crystal	space group	system	functional	remark	result
WSi2	I4/mmm	vacancy-mediated migration of iridium, substitutional on the W site, paired with V_W	PBEsol on r²SCAN geometries	not checked against measurements; an upper bound; activation energies built on it missed their lab check	migration barrier (within the (001) plane) 6.64 eV; upper bound on the migration barrier (in all three dimensions) 8.91 eV; top of the highest hop in which the guest moves (above the lowest guest-vacancy pair) 4.21 eV
a-InGaZnO (In:Ga:Zn = 5:1:6)	-	O atom (bonded to 1 In and 3 Zn; 3.10 Å from the defect) at interstitial H (charge -1; as H on metal; nearest metals Zn at 1.6 Å, In at 2.0 Å, Zn at 2.4 Å, Zn at 2.6 Å and Zn at 3.2 Å)	r2SCAN	not checked against measurements; a learned potential made the glass; usually not the lowest form at this charge; includes a lasting rearrangement of the glass; without the cell's charged background, about 0.2 eV higher per unit of positive charge; with the core hole its sign may differ	initial-state O 1s binding-energy shift (relative to its element's mean in the defect-free film) -0.06 eV; initial-state O 1s binding-energy shift (relative to the same atom without the defect) 0.39 eV
water attack on cluster-modeled In2O3 (In(OH)2(H2O)-OIn(OH)2(H2O)) with In-O bond rupture in aqueous solution	-	hydrolysis in pure water, 3 additional explicit water molecules	ωB97M-V/C-PCM//B3LYP-D4	this method missed its lab check; the metal has fewer neighbors than in many solids, so may react far more easily than its film; the metal may hold too few waters; ωB97M-V's barriers on metals are below measured ones; forms with a further bridge, which can be much lower, were left out	Gibbs energy barrier at 25 °C (largest rise from the reactants or any minimum reached first) 32.8 kJ/mol; log10 of the Eyring rate per bond in s⁻¹ (25 °C, in pure water) 7.0
amorphous gallium zinc oxide with an atomic Ga:Zn ratio of 1:1	-	O atom (bonded to 2 Ga and 2 Zn at 1.90 to 2.00 Å), melt-quench model no. 4, without defects	LAK on r²SCAN geometries	such values missed their lab check; a learned potential made the glass	quadrupole coupling C_Q of ¹⁷O 1.58 MHz
pristine tantalum (110) substrate	-	surface Ta atom (bonded to 10 Ta, and to 2 F of the adsorbate; 0.1 Å above the adsorbate-free surface's top heavy atom; one of 3 alike) beside reacted SF6 (split into FS (on Ta) and 5 × F (on Ta)), areal coverage of 0.81 per square nanometer	r²SCAN+rVV10	other products may be lower	shortest bond length Ta-Ta 2.78 Å; longest bond length Ta-Ta 3.35 Å; shortest bond length Ta-F (to the adsorbate) 2.20 Å; longest bond length Ta-F (to the adsorbate) 2.27 Å
hydroxylated hexagonal La2O3(0001), with 10.0 OH per nm²	-	N atom (in C4H12N2Ti; bonded to 2 C and Ti; accepting an H bond from O; one of 2 alike) of the adsorbed product of the step O-H* + O-Ti(NMe2)3* → (O)2Ti(NMe2)2* + HNMe2 (earlier: Ti(NMe2)4 binds at O-H and loses NMe2 as HNMe2), coverage 0.83 per nm²	r²SCAN on r²SCAN+rVV10 geometries	one of several forms of this termination; the surface is metastable, as it has a lower form; the product may have lower forms	Bader charge of N (ground state) -1.30 e; range of the initial-state N 1s shifts over the like atoms (highest less lowest) 0.07 eV
a-InGaZnO (In:Ga:Zn = 4:2:3)	-	O atom (bonded to 3 In and 1 Ga; 3.36 Å from the defect) at an O vacancy holding one H (charge -1; as H on metal; the missing O was bonded to 2 In and 2 Zn; nearest metals In at 1.7 Å, In at 2.1 Å, Zn at 2.3 Å, Zn at 2.3 Å and In at 3.2 Å)	r2SCAN	such values missed their lab check; a learned potential made the glass; metals trap two of the electrons, and in HSE06 such forms are almost never as stable as charge +1	quadrupole coupling C_Q of ¹⁷O 2.27 MHz; field-gradient asymmetry η 0.47
amorphous In-Zn oxide (In:Zn = 1:5)	-	In atom (with a share of the trapped electrons; neighbours O at 2.16, 2.18, 2.18 and 2.29 Å; nearest metal Zn at 2.65 Å; 2.1 Å from the defect) at an O vacancy holding one H (charge -1; as H on metal; the missing O was bonded to 1 In and 3 Zn; nearest metals Zn at 1.6 Å, Zn at 1.9 Å, In at 2.1 Å, Zn at 2.5 Å and Zn at 3.1 Å)	LAK on r²SCAN geometries	such values missed their lab check, which had only other elements; a learned potential made the glass; it may ionize in a larger cell; metals trap two of the electrons, and in HSE06 such forms are almost never as stable as charge +1	quadrupole coupling C_Q of ¹¹⁵In -207 MHz; field-gradient asymmetry η 0.27
the reaction Ru(MeCp)2* → Ru(cyclo[C(CH2)CHCHCHCH])(MeCp)* + H* on Ru(0001) precovered with 7.5 NH per nm²	-	1.59 nm² cell	r²SCAN+rVV10//rev-vdW-DF2	the same calculation in rev-vdW-DF2 missed its lab check on clean surfaces' barriers; the layer has a lower arrangement that the search missed	activation barrier from the adsorbed reactant 0.82 eV
TaP	I41md	cleavage along the (100) plane, NbAs-type structure, a cut that shares one atomic plane's atoms between the two sides, with P outermost on one side and Ta and P on the other	r2SCAN	not checked against measurements; r2SCAN probably overstates the clean faces' magnetism	rigid work of separation (both faces together, unrelaxed) 6.33 J/m²; peak traction (in rigid separation) 42.5 GPa; opening at the peak traction 0.6 Å; rigid work of separation per broken bond 1.50 eV
Al3Hf	I4/mmm	interstitial N next to a vacancy of Al, vacancy on the 4d Al site, in a hole beside the vacant site, D022 structure	r²SCAN + defect scattering theory	not checked against measurements	residual resistivity in the dilute limit (averaged over directions) 25.9 μΩ cm per at.%; residual resistivity in the dilute limit (along a) 26.3 μΩ cm per at.%; residual resistivity in the dilute limit (along c) 25.2 μΩ cm per at.%
a 4-atom Pd cluster on monolayer MoSe2	-	lowest form found, unreacted with the surface	rev-vdW-DF2	the same calculation in r2SCAN+rVV10 missed its lab check	binding energy per atom against isolated adatoms (positive if bound) 0.26 eV; energy to detach one atom as an isolated adatom 0.53 eV; energy per atom relative to the bulk metal 1.59 eV; binding energy per atom against free atoms (positive if bound) 2.43 eV; energy to split into adsorbed clusters of 2 and 2 atoms 0.86 eV
α-Al2O3	-	oxygen-site boron	DD-RSH-CAM	a charge may not be stable; the host's gap may be too wide	transition level above valence band (+4/+3) 3.75 eV; transition level below conduction band (+4/+3) 6.24 eV
amorphous TeO2	-	reaction Te-O + NH3 → Te-NH2 + H-O of one molecule with one Te-O bond, at one 1.84 Å bond picked for a low transition state, with the attacked Te bonded to 4 O, and the leaving O to 1 Te	PBE0-D3(BJ) on r²SCAN+rVV10 geometries	a learned potential made the glass; the attacked bond doesn't fully break	theoretical gap of the cell at Γ (at the transition state) 4.64 eV; theoretical gap of the cell at Γ (in the product) 4.17 eV
aqueous oxidation of the Si-P bond of SiH2(OH)-PH2 (a cluster model of phosphorus-doped silicon) by peracetic acid with HF	-	3 additional explicit water molecules, 1 M preassociated etchant, stepwise oxidation	LC-ωPBE-D3(BJ)/SMD//B3LYP-D4	this method missed its lab check; in ωB97M-V/SMD it lies below a neighboring minimum, so is no barrier from that side	Gibbs energy of the first transition state relative to the separated reactants (Si-O forms and H transfer, 25 °C) 51.1 kJ/mol
an O vacancy near the interface of SiO2 on GaN(1-100)	-	4.5 Å into the amorphous SiO2 from interface 1, at a site bonded to 2 Si	HSE06	one site in one model	net spin moment (charge state +1) 1 μB; shortest distance across the vacancy, Si-Si (charge state +1) 2.90 Å; largest Hirshfeld spin of one atom, on Si (charge state +1) 0.32 μB
polar orthorhombic HfO2	Pca21	hafnium-site tungsten, charge -1, spin 3/2, about C1 symmetry, nucleus: O with 2 Hf at 2.01 to 2.11 Å and 1 W at 2.07 Å, 2.07 Å from the atom with the most spin	r²SCAN on HSE06 geometries	the electron may be partly the host's own; the sign means little, as η is near 1	quadrupole coupling eQVzz/h of ¹⁷O -2.31 MHz
MoN	Pnma	molybdenum-site beryllium	optB86b-vdW on r²SCAN geometries	not checked against measurements; the perfect host can distort, which makes this less sure	solution energy (against bulk Be and bulk Mo) 0.42 eV
substitutional Mg on the Ta site 0.9 Å below the N-terminated ε-TaN(10-11) surface	-	-	BEEF-vdW on rescaled rev-vdW-DF2 geometries	the same calculation in rev-vdW-DF2 missed its lab check on pure metals	substitution energy (Mg taken from solid Mg, Ta returned to solid Ta) 0.66 eV; segregation energy (from the like site 3.3 Å deep, negative if this site is favored) -1.16 eV
α-quartz GeO2	-	germanium-site aluminum neighboring germanium-site aluminum, charge-state-specific ground-state geometry	DD-r²SCAN	the pair may not be bound; not checked against measurements	lowest principal value of the elastic dipole (positive if it expands the crystal) (charge -2, Fermi level at the valence band top) -0.5 eV; middle principal value of the elastic dipole (positive if it expands the crystal) (charge -2, Fermi level at the valence band top) 0.7 eV; highest principal value of the elastic dipole (positive if it expands the crystal) (charge -2, Fermi level at the valence band top) 1.3 eV
O vacancy with added 2 H near the interface of SiO2 on Si(001) (model 2)	-	a-SiO2 side of interface 1, d = 0.2 Å	r2SCAN	one site in one model; shallow levels aren't counted	stable charge across the gap of Si 0.00 e
amorphous gallium zinc oxide with an atomic Ga:Zn ratio of 1:5	-	O atom (bonded to 4 Zn; 3.58 Å from the defect) at interstitial H (charge -1; as H on metal; nearest metals Zn at 1.6 Å, Zn at 1.7 Å, Zn at 2.5 Å, Zn at 3.0 Å and Ga at 3.0 Å)	LAK on r²SCAN geometries	such values missed their lab check; a learned potential made the glass; usually not the lowest form at this charge; includes a lasting rearrangement of the glass	quadrupole coupling C_Q of ¹⁷O 2.78 MHz
pristine molybdenum (110) substrate	-	W atom (in Cl3OW; bonded to O and 3 Cl, and to 2 Mo of the surface) of reacted WOCl4 (split into Cl3OW (on Mo) and Cl (on Mo)), areal coverage of 0.89 per square nanometer	PBEsol ΔSCF on r²SCAN+rVV10 geometries	not checked against measurements; other products may be lower; less sure for a transition metal in a compound	core-level W 4f7/2 binding-energy shift (relative to W bonded to O and 4 Cl in gaseous WOCl4, after adding the adsorbate-free surface's work function) -5.69 eV
amorphous SnO2 with one added K atom	-	Fermi energy at midgap	DD-PBE0 on r²SCAN geometries	not checked against measurements; a learned potential made the glass	most stable charge state 1 e
fourth transition state in the aqueous cleavage of the Si-N bond of Si(NH2)2(OH)-NH2 (a cluster model of silicon nitride) by HF with H3PO4	-	3 further explicit waters, etchant at 1 mol/L, its parts already together, associative path; at this point: Si-O forms	ωB97M-V/SMD//B3LYP-D4	-	Si-N Wiberg bond order (bond to the leaving group) 0.56; intrinsic atomic orbital charge on the central Si 1.89 e; intrinsic atomic orbital charge on the leaving N -0.80 e; Si-O Wiberg bond order (forming bond) 0.03
amorphous InGaZnO4 surface carrying 6.9 × 10¹⁴ OH/cm²	-	band of the O-H stretch of OH bonded to Ga and W (one mode per cell) at the reacting site after the step O-WF5* + H2O → O-WF4(OH)* + HF (earlier: WF6 binds at O-H and loses F as HF), cell area 1.2 nm²	rev-vdW-DF2	such values missed their lab check in r2SCAN+rVV10; one small patch, and a learned potential made the glass; the product may have lower forms	harmonic wavenumber 3666 cm-1
2H-AlN	-	aluminum-site yttrium neighboring aluminum-site zinc, charge 0, spin 1/2, about Cs symmetry, nucleus: Al with 4 N at 1.85 to 1.89 Å, 1.87 Å from the atom with the most spin, mean of 2 alike	r²SCAN on HSE06 geometries	-	quadrupole coupling eQVzz/h of ²⁷Al -4.36 MHz; net spin on the atom (in its Voronoi cell) -0.004 electrons
phosphorus substituting for silicon at the B20 CoSi(001)–O-terminated α-quartz SiO2(0001) coincidence interface	-	solute on an Si site, 3.1 Å from the interface, 1.54 nm²/solute, 8:7 matched surface cells, rotated 0°, SiO2 strained by 2.9%/1.8%	r2SCAN	not checked against measurements; an idealized interface, with no sites tried inside the SiO2; the partner has distorted; r2SCAN probably overstates its magnetism; the host has moments that may be an artifact; the interface was relaxed in a higher electronic state	segregation energy from a substitutional site in bulk CoSi (negative if bound) -0.31 eV
loss of H⁺ from the neutral complex [Ba(C4H4O6)(H2O)6] to give [Ba(C4H4O6)(OH)(H2O)5]⁻ in water	-	ligand, in any protonation state: L-tartrate	r²SCAN-D4/SMD//B3LYP-D4 with no outer waters and a literature proton hydration energy	the same calculation in ωB97M-V/SMD missed its lab check; the method's mean absolute error on like measurements is 4.0 log units	pKa at 25 °C 16.0
a single Fe adatom at an A step (with a square microfacet) of Hf(0001)	-	-	PBEsol	functionals disagree on its spin	distance to the nearest Hf atom (at the step's foot) 2.41 Å; magnitude of its Hirshfeld spin moment (at the step's foot) 0.00 μB
bare β-Ga2O3(010)	-	ordered monolayer of the sulfonic acid C8H18O3S (R-SO3H → RSO3* + H*, R = octyl, H* on a surface anion), surface density 4.37 molecules per nm², 3 in each cell	r²SCAN+rVV10 on rev-vdW-DF2 geometries	not checked against measurements; the uncoated surface has a lower, rebuilt form	reaction energy per molecule (from the uncoated surface and the gas, negative if favourable) -3.63 eV
rutile TiO2	P42/mnm	titanium-site molybdenum, charge -1, spin 3/2, about D2h symmetry, nucleus: Ti with 6 O at 1.92 to 2.00 Å, 3.56 Å from the atom with the most spin, mean of 4 alike	r²SCAN on HSE06 geometries	hardly checked against measurements for such a metal; the orbital term is left out, and may be large; in a test radical the isotropic part was over 25% off the all-electron value	axial ⁴⁷Ti hyperfine coupling b (A∥ = a + 2b) -0.29 MHz